First-principles data

Zn7S4Te3 (space group R3m, no. 160), Sb_Te (site 1 of 3), 1 in 9; PBEsol (remark: doubtful: it relaxed to a cell whose proportions differ from the given one's by over 8%); energy of substitution: 1.18 eV
SnZrSr2O6 (space group P21/c, no. 14), (010) surface, 5.8 Å film; SG4 (remark: doubtful: it includes the strain energy of another functional's geometry); E_surf: 1.11 J m-2
SnCdO2 (space group P21/m, no. 11), (100) surface, 11.9 Å film; r2SCAN; electron affinity: 3.19 eV
Bi2RuMnP2 (space group Pm, no. 6); PBEsol+SOC; density of states within about 0.4 eV of the Fermi energy: 0.602 states/eV per atom; largest local magnetic moment (spin contribution): 2.808 μ_B; highest atom-resolved orbital moment m_L in absolute value: 0.012 μ_B
La5B2N4O2 (space group P-1, no. 2), Cl_O, 1 in 4; r2SCAN; a: 3.705 Å; b: 6.575 Å; cell parameter along the c axis: 9.115 Å; ⟨d⟩ from the doped site to its 7 NNs: 2.897 Å; relative variation of the volume per atom: 3.498 %
ZrBaO3 (space group R-3c, no. 167), (11-20) surface, 5.9 Å film; HSE06; electron affinity: 0.95 eV
RhCr2N (space group R3m, no. 160), (11-20) surface, 6.7 Å film; MACE-MPA-0 (machine-learned potential); E_surf: 2.39 J m-2
ordered Mg0.5Zn1.5Rh (space group P21/m, no. 11), (010) surface, 8.1 Å film; mBEEF (remark: doubtful: it includes the strain energy of another functional's geometry); E_surf: 1.51 J m-2
MgIrP (space group Pnma), (100) surface, 6.4 Å film; r2SCAN; average nearest-neighbor distance: 2.387 Å; z_max − z_min of the slab's atomic positions: 6.891 Å; minimum interatomic distance: 2.236 Å
Nb2Y2C3 (space group C2/m, no. 12), (001) surface, 10.9 Å film; HISS+SOC; workfunction: 3.77 eV
PdPt2B (space group Cmcm, no. 63), (110) surface, 9.7 Å film; PBEsol; workfunction: 5.40 eV
Nb4CuGaC2 (space group P-6m2), (11-20) surface, 7.8 Å film; PBEsol; E_surf: 2.75 J m-2
SnZrBr6 (space group R-3), (11-20) surface, 10.2 Å film; PBEsol; electron affinity: 4.59 eV
ordered In0.2Ga0.2Al0.6N (space group Cm, no. 8), Si_Al (site 2 of 3), 1 in 9; r2SCAN+rVV10; calculated maximum bandgap in the neighbourhood of the Fermi energy: 2.117 eV; calculated HOMO-LUMO gap: 0.000 eV
InTi5 (space group P-62m, no. 189), In_Ti^0 (next to 2 In and 10 Ti), 36-atom cell, In-rich; HSE06 (remark: doubtful: it includes the strain energy of another functional's geometry); defect formation energy: -0.47 eV
Al3P2Sb (space group Imm2, no. 44), (010) surface, 12.1 Å film; PBEsol; E_vac − E_VBM: 4.73 eV
BiSb3SeTe5, Bi_Te^0 (site 3 of 5) in a sheet, 20-atom cell, from the pure elements; LDA (remark: doubtful: it includes the strain energy of another functional's geometry); defect formation energy: 1.24 eV
zinc-blende MgSe (space group F-43m, no. 216), W_Mg, 1 in 27; r2SCAN; energy of substitution: 6.37 eV
Pb6Se5Te (space group P-3m1); PBEsol (remark: doubtful: the gap is so narrow that the bands may be inverted); hole eff. mass (directional harmonic avg.): 0.099 m_0
Ca2Pt4ZnSn3 (space group P-4m2), neutral Sn vacancy (4-fold site), 30-atom cell, from the pure elements; r2SCAN; defect formation energy: 2.18 eV
GaCuZr (space group P-6m2, no. 187); MACE-MPA-0 (machine-learned potential); bulk modulus B: 104 GPa
RuMgAs (space group P-62m, no. 189), (10-10) surface, 5.8 Å film; PBEsol; density of states within about 0.2 eV of the Fermi energy: 0.797 states/eV per atom
SnGaTe (space group R-3m, no. 166), freestanding sheet, 2 layers; r2SCAN+rVV10; calculated E_gap: 0.00 eV
LaB2C6 (space group P6/mmm, no. 191); WC; enthalpy of formation: -0.22 eV/atom